Within GGA-PBEsol, the (110) facet of Mg$_{2}$Rh (I4/mmm) (4.5 Å film) is found to have a surface energy per unit area of 1.40 J m⁻².
Within HSE, the (110) surface of Ir3PtAl4 (P4/mmm) (8.2 Å film) (remark: doubtful: it includes the strain energy of another functional's geometry) is found to have a surface energy per unit area of 2.27 J m⁻².
Within r²SCAN+SOC, the (110) facet of Ag$_{3}$In$_{2}$Sn$_{2}$ (C2/m) (9.0 Å film) (remark: doubtful: it includes the strain energy of another functional's geometry) is found to have a surface energy per unit area of 0.42 J m⁻².
The (001) facet of Ba$_{4}$PoI$_{4}$ (C2/m) (10.4 Å film) was studied in HSE (remark: doubtful: it includes the strain energy of another functional's geometry), where its surface energy per unit area equals 0.11 J m⁻².
Within LDA, the (101) facet of Ta$_{5}$W$_{4}$Pt (P4/mmm) (12.7 Å film) (remark: doubtful: it includes the strain energy of another functional's geometry) is found to have a surface energy per unit area of 3.79 J m⁻².
The (100) facet of Zr$_{2}$ZnAl (I4/mmm) (10.7 Å film) was studied in LDA (remark: doubtful: it includes the strain energy of another functional's geometry), where its surface energy per unit area equals 1.99 J m⁻².
The (110) facet of ScNbRuRh (F-43m) (8.9 Å film) was studied in GGA-PBEsol, where its surface energy per unit area equals 1.92 J m⁻².
The (11-20) surface of CaCu2S2 (P-3m1) (11.5 Å film) was studied in LDA (remark: doubtful: it includes the strain energy of another functional's geometry), where its surface energy per unit area equals 0.76 J m⁻².
Within GGA-PBEsol, the (10-10) facet of NbMo$_{6}$ (R-3) (6.8 Å film) is found to have a surface energy per unit area of 3.31 J m⁻².
Within MS-PBEl, the (110) facet of HfTi$_{2}$C$_{2}$N (I4mm) (8.8 Å film) (remark: doubtful: it includes the strain energy of another functional's geometry) is found to have a surface energy per unit area of 1.38 J m⁻².
The (100) surface of CoPTe (P21/c) (11.5 Å film) was studied in r²SCAN (remark: doubtful: it includes the strain energy of another functional's geometry), where its surface energy per unit area equals 0.42 J m⁻².
Within GGA-PBEsol, the (100) facet of TaNbIn (I4mm) (5.2 Å film) is found to have a surface energy per unit area of 2.32 J m⁻².
The (100) facet of LaHfNbN$_{3}$ (P2$_{1}$/m) (5.6 Å film) was studied in SevenNet-l3i5 (machine-learned potential), where its surface energy per unit area equals 1.39 J m⁻².
The (11-20) surface of HgZnSSe (R3m) (4.0 Å film) was studied in PET-OMAD-S (machine-learned potential), where its surface energy per unit area equals 0.19 J m⁻².
The (100) facet of ordered In$_{0.8}$Ga$_{0.2}$As (I-4) (4.7 Å film) was studied in GGA-PBEsol, where its surface energy per unit area equals 0.86 J m⁻².
The (100) facet of Hf$_{5}$CN$_{4}$ (C2/m) (4.6 Å film) was studied in HSEsol (remark: doubtful: it includes the strain energy of another functional's geometry), where its surface energy per unit area equals 2.98 J m⁻².
Within HSE03+SOC, the (11-20) facet of Y$_{2}$CF$_{2}$ (P-3m1) (9.1 Å film) (remark: doubtful: it includes the strain energy of another functional's geometry) is found to have a surface energy per unit area of 1.58 J m⁻².
The (010) facet of KNaPdS$_{2}$ (Cmc2$_{1}$) (16.5 Å film) was studied in r²SCAN, where its surface energy per unit area equals 0.58 J m⁻².
The (001) facet of BaMgO$_{2}$ (Pnma) (12.0 Å film) was studied in GGA-PBEsol, where its surface energy per unit area equals 0.85 J m⁻².
Within HSE, the (0001) surface of NiCu2Sn4 (R-3m) (8.8 Å film) (remark: doubtful: it includes the strain energy of another functional's geometry) is found to have a surface energy per unit area of 0.81 J m⁻².
Within r²SCAN+SOC, the (010) facet of Sc$_{2}$Ru$_{3}$Al (Cmmm) (6.6 Å film) is found to have a surface energy per unit area of 2.08 J m⁻².
The (101) facet of TaRh (P4/mmm) (18.2 Å film) was studied in PET-OMAD-S (machine-learned potential) (remark: doubtful: this method may have relaxed the cell to another structure than the given one), where its surface energy per unit area equals 2.34 J m⁻².
Within PET-OMat-S (machine-learned potential), the (11-20) facet of InAu$_{2}$SbBi$_{2}$ (R3m) (9.4 Å film) is found to have a surface energy per unit area of 0.33 J m⁻².
Within HSE, the (10-10) surface of Hf6GeAs2 (P-62m) (18.7 Å film) (remark: doubtful: it includes the strain energy of another functional's geometry) is found to have a surface energy per unit area of 1.71 J m⁻².
Within HSE, the (110) facet of Pt$_{3}$Sb$_{2}$ (Ibam) (22.3 Å film) (remark: doubtful: it includes the strain energy of another functional's geometry) is found to have a surface energy per unit area of 1.43 J m⁻².
The (001) surface of Lu2Te3 (Fddd) (12.6 Å film) was studied in PET-OMAD-S (machine-learned potential), where its surface energy per unit area equals 0.29 J m⁻².
The (100) facet of FePdNi$_{4}$ (C2/m) (15.1 Å film) was studied in optPBE-vdW (remark: doubtful: it includes the strain energy of another functional's geometry), where its surface energy per unit area equals 2.25 J m⁻².
The (110) facet of AuZnGe (F-43m) (4.3 Å film) was studied in HSE (remark: doubtful: it includes the strain energy of another functional's geometry), where its surface energy per unit area equals 0.82 J m⁻².
The (100) facet of BeCdSe$_{2}$ (Pmn2$_{1}$) (5.8 Å film) was studied in r²SCAN, where its surface energy per unit area equals 0.39 J m⁻².
The (110) surface of Ti3CrRu4 (P4/mmm) (10.7 Å film) was studied in GGA-PBEsol (remark: doubtful), where its surface energy per unit area equals 2.69 J m⁻².
Within r²SCAN, the (10-10) surface of Y3Pd2Ga3Ge (P-62m) (19.1 Å film) is found to have a surface energy per unit area of 1.39 J m⁻².
The (110) facet of Y$_{3}$Sc$_{7}$ (C2/m) (9.0 Å film) was studied in GGA-PBEsol, where its surface energy per unit area equals 1.28 J m⁻².